Computed values

[DFT-PBE] pyrite-type NiAs2, V_As (q = 0) defect, 24-atom simulation cell, As-rich chemical potentials: defect formation enthalpy ΔHf = 1.90 eV
[DFT-PBE] rock-salt NaBr (Fm-3m), (001) surface, 9.1 Å film: avg. NN distance rNN = 2.976 Å, z_max − z_min of the slab's atomic positions = 6.138 Å, minimum atomic pair distance r_min = 2.939 Å
[DFT-r2SCAN] Pt8Ge3Si5 (#8), As_Si defect (next to 6 Pt and 2 Si), 6.67% As substitution: DOS near EF (about ±0.4 eV) = 0.253 states/eV per atom
[PBE+D3(BJ)] BiSbSeTe2 (#160), freestanding sheet, 1-layer slab (remark: doubtful): conduction band minimum below the vacuum level = 4.38 eV
[PET-OMat-S+D3(BJ) (machine-learned potential)] HfSnSeS3 (#12): K0 = 39 GPa
[DFT-PBEsol] Pb4Te3S (#221) (remark: doubtful: the cell and its end members may not have kept one structure): mixing enthalpy with respect to Fm-3m PbS and Fm-3m PbTe = 62.57 meV per atom
[PBE+D3(BJ)] WReSe4 (#8), freestanding sheet, 1-layer slab: DOS near EF (about ±0.2 eV) = 0.382 states/eV per atom
[DFT (LDA)] Cd4Se3Te (#25): mean atomic volume = 28.9 Å³ per atom
[PBE+D3(BJ)] sinoite (Si2N2O), (1 1 0)-oriented surface, t_film = 9.4 Å (remark: doubtful: it includes the strain energy of another functional's geometry): surface energy per unit area = 2.04 J/m^2
[rev-vdW-DF2] C15 HfZn2 (Fd-3m), neutral Hf vacancy, 24-atom cell (remark: doubtful): DOS near EF (about ±0.4 eV) = 0.711 states/eV per atom
[SCAN] TiTaGe2Si2 (#5): DOS near EF (about ±0.4 eV) = 0.309 states/eV per atom
[DFT (LDA)] TiNiGe2 (1 0 0) (#31), t_film = 5.8 Å: work function Φ = 4.72 eV
[DFT-PBEsol] MnSbSe2I (#12): largest single-site spin moment (m_max) = 4.207 μ_B
[DFT-PBE] Ge15Si (P3m1), neutral Ge vacancy (site 6 of 15), 48-atom cell, Si-rich: defect formation enthalpy ΔHf = 2.43 eV
[WC] MgCd2Te3 (#156): computed minimum vertical band gap = 0.907 eV
[PBE+D3(BJ)] β-Bi2Pd, V_Bi (q = 0) defect, biaxial ε∥ = -1.2% on (001), 27 atoms/cell: DOS near EF (about ±0.4 eV) = 0.369 states/eV per atom